DFT results

When Re on Sn's site in alpha-SnO in P4/nmm is calculated with r²SCAN+rVV10, the Bader charge on Re for defect charge state q = 0 is 1.24 e. We ran ωB97X-D3(BJ) on gaseous Ta(vinyl)Cl4⁻ (doublet, anion of: tetrachloro(vinyl)tantalum) and found that its Hirshfeld partial charge on tantalum is 0.44 e, its Hirshfeld group charge q(CH=CH₂) is -0.29 e, its lowest Hirshfeld (stockholder) charge at any one chlorine centre is -0.34 e, its most positive Hirshfeld charge on a single Cl atom is -0.25 e, its net Hirshfeld spin population at the Ta site is 0.75 and its sum of Hirshfeld atomic spin populations over the vinyl ligand is 0.09. We ran transition-state theory on ωB97M-V//r²SCAN+rVV10 on the reaction BH2* + H* → BH* + H2(g) (elimination from an adsorbed fragment; the group's H leaves with the other site's H) at the two atoms of one dimer (Ge-BH2 and Ge-H) on otherwise H-covered Si(001)-2×1 (2.36 nm² cell) (remark: not checked against measurements; other bonds change too; the surface rearranged as it relaxed) and found that its log10(k/s⁻¹) from the start of the reaction path at 400 °C is 1.6, its log10(k/s⁻¹) from the start of the reaction path at 600 °C is 4.7, its log10(k/s⁻¹) from the start of the reaction path at 800 °C is 6.6 and its log10(k/s⁻¹) from the start of the reaction path at 1000 °C is 7.9. When the molecular H2 interstitial defect in amorphous InZnO (In/Zn = 2/1) (mean over sites beside voids) is calculated with HSE06 (relaxed in HSE06) + transition-state theory with r²SCAN prefactors (remark: a learned potential made the glass; not checked against measurements; only 4 of 8 sites gave a value), the log10 of the lowest-barrier reaction rate (per second) from H2 to metal-bound H and hydroxyl at 100 °C in charge state 0 is 5.7, the log10 of the lowest-barrier reaction rate (per second) from H2 to metal-bound H and hydroxyl at 250 °C in charge state 0 is 7.5 and the log10 of the lowest-barrier reaction rate (per second) from H2 to metal-bound H and hydroxyl at 400 °C in charge state 0 is 8.4.